We ran WC on rhombohedral KNbO3 (R3m) (-3% biaxial strain in the (11-20) plane) and found that its hole effective mass (harmonic mean over directions) is 1.429 m_e, its energy difference ΔE with respect to the unstrained lattice is 23.82 meV per atom and its mean in-plane normal stress in the tension-positive convention is -11.02 GPa.

When Br2Ca2HgO2 (C2/m, monoclinic) is calculated with MGGAC, the hole effective mass (harmonic mean over directions) is 1.224 m_e.

We ran GLLB-SC on Be2Br3I (Cm, monoclinic) (remark: doubtful) and found that its hole effective mass (harmonic mean over directions) is 3.590 m_e.

We ran rev-vdW-DF2 on Hf2O6SnZn (R3, rhombohedral) and found that its hole effective mass (harmonic mean over directions) is 1.162 m_e and its median ħω of optical transitions is 6.791 eV.

When Cl10H6Pb4Si4 (P-1, triclinic) is calculated with r²SCAN+D3(BJ) (remark: doubtful), the hole effective mass (harmonic mean over directions) is 5.082 m_e.

We ran LAK on MoTe4W (P-6m2, hexagonal) and found that its hole effective mass (harmonic mean over directions) is 0.523 m_e.

When chalcopyrite silver aluminum disulfide (strained +1.5% in shear between [110] and [001]) is calculated with r²SCAN (remark: doubtful), the hole effective mass (harmonic mean over directions) is 1.280 m_e.

When silicon ditelluride (SiTe2) (I4/mcm, tetragonal) is calculated with r²SCAN+D3(BJ) (remark: doubtful: the gap is so narrow that the bands may be inverted), the hole effective mass (harmonic mean over directions) is 1.030 m_e.

When Cl4Cu2Mg (Aem2, orthorhombic) (under an applied pressure of 1.5 GPa) is calculated with r²SCAN (remark: doubtful: this method may have relaxed the cell to another structure than the given one), the hole effective mass (harmonic mean over directions) is 1.810 m_e.

We ran r²SCAN+D3(BJ) on PtS8Zr3 (P-3m1, trigonal) and found that its hole effective mass (harmonic mean over directions) is 1.216 m_e.

We ran GAM on GeS2Sr (P4/mmm, tetragonal) and found that its hole effective mass (harmonic mean over directions) is 0.184 m_e, its G_VRH is 31.08 GPa, its polycrystalline Young's modulus (Hill) is 77.08 GPa, its C11 is 92.54 GPa and its C12 is 33.77 GPa.

We ran r²SCAN on Hg3Ga2O6 (R-3c) (on the lattice of Sr3Ga2O6) and found that its hole effective mass (harmonic mean over directions) is 2.172 m_e.

We ran HLE17 on C2O6P2S2 (C2/c, monoclinic) (under an applied pressure of 6 GPa) (remark: doubtful) and found that its hole effective mass (harmonic mean over directions) is 1.159 m_e.

We ran PBEsol on AlO8RbSe2 (P-3m1, trigonal) (under an applied pressure of 16 GPa) (remark: doubtful) and found that its hole effective mass (harmonic mean over directions) is 2.105 m_e.

When Sr2Sc2O5 (P4/mmm) is calculated with HSE06 (remark: doubtful), the hole effective mass (harmonic mean over directions) is 1.125 m_e.

We ran LDA on PtS6Zr2 (P-3m1, trigonal) and found that its hole effective mass (harmonic mean over directions) is 1.156 m_e.

When LiYRhSb (F-43m) is calculated with AM05, the hole effective mass (harmonic mean over directions) is 0.317 m_e, the G_VRH is 56.70 GPa, the polycrystalline Young's modulus (Hill) is 144.4 GPa, the C11 is 161.8 GPa and the C12 is 78.05 GPa.

When MgP2Pb (I-42d, tetragonal) (+1.6% strain applied along the [001] axis) is calculated with GLLB-SC, the hole effective mass (harmonic mean over directions) is 0.263 m_e.

When Br2CaI2Rb2 (I4/mmm, tetragonal) is calculated with PBEsol (remark: doubtful), the hole effective mass (harmonic mean over directions) is 1.571 m_e.

When silicon(IV) bromide (SiBr4) (C2/c, monoclinic) (under an applied pressure of 8 GPa) is calculated with LDA (remark: doubtful), the hole effective mass (harmonic mean over directions) is 1.002 m_e.

We ran LDA on C18H8N4O2 (C2/m) and found that its hole effective mass (harmonic mean over directions) is 1.629 m_e.

We ran PBEsol on Al7As5Sb2 (R3m, rhombohedral) and found that its hole effective mass (harmonic mean over directions) is 0.277 m_e.

When arsenopyrite-type iridium dinitride (-1% strain applied along the [010] axis) is calculated with MS1, the hole effective mass (harmonic mean over directions) is 0.408 m_e.

We ran r²SCAN on CaCl6Ni (R-3, rhombohedral) (remark: doubtful: two programs disagree under PBEsol) and found that its hole effective mass (harmonic mean over directions) is 7.518 m_e and its Poisson's ratio (Voigt–Reuss–Hill average) is 0.308.

When BiNa2O4Y (P2/m, monoclinic) is calculated with PBEsol, the hole effective mass (harmonic mean over directions) is 1.007 m_e, the G_VRH is 46.91 GPa, the polycrystalline Young's modulus (Hill) is 118.0 GPa, the Poisson's ratio (Voigt–Reuss–Hill average) is 0.258 and the longitudinal wave velocity of the polycrystalline aggregate is 4.933 km s⁻¹.

When AuBa2BrO2 (R-3m, rhombohedral) is calculated with HSE06 (remark: doubtful), the hole effective mass (harmonic mean over directions) is 4.191 m_e.

We ran mTASK on scheelite lutetium vanadate and found that its hole effective mass (harmonic mean over directions) is 2.476 m_e.

We ran TASK on Ag2HgS2Te2Zr (C2, monoclinic) and found that its hole effective mass (harmonic mean over directions) is 0.855 m_e.

When Ag4BrCl2I (I-4, tetragonal) is calculated with LDA, the hole effective mass (harmonic mean over directions) is 0.549 m_e.

When CaGe2O6Zn (R-3, rhombohedral) is calculated with r²SCAN (remark: doubtful), the hole effective mass (harmonic mean over directions) is 2.238 m_e.

When Li5PTe (P4/mmm) is calculated with PBEsol+D3(BJ), the hole effective mass (harmonic mean over directions) is 0.427 m_e.

We ran PBEsol on cesium tetrafluoroarsenite (CsAsF4) (C2, monoclinic) (remark: doubtful) and found that its hole effective mass (harmonic mean over directions) is 5.757 m_e.